Computed values

When Na6S2HCl (C2, no. 5) is calculated with PET-OMat-S (machine-learned potential) (remark: without LO-TO splitting), the highest phonon wavenumber at q = 0 (without LO–TO splitting) is 844 cm^-1.
We ran PET-MAD-S 1.6 (machine-learned potential) on mercury indium selenide (I-4, no. 82) (+1.5% biaxial strain in (001), no Poisson relaxation) (remark: without LO-TO splitting) and found that its highest phonon wavenumber at q = 0 (without LO–TO splitting) is 206 cm^-1.
We ran r2SCAN meta-GGA on zinc indium selenide (I-4, no. 82) (+0.75% biaxial strain parallel to (001)) (remark: without LO-TO splitting) and found that its highest phonon wavenumber at q = 0 (without LO–TO splitting) is 212 cm^-1.
When indium(III) fluoride (R-3c, no. 167) is calculated with DFT (PBEsol) (remark: without LO-TO splitting), the highest phonon wavenumber at q = 0 (without LO–TO splitting) is 582 cm^-1.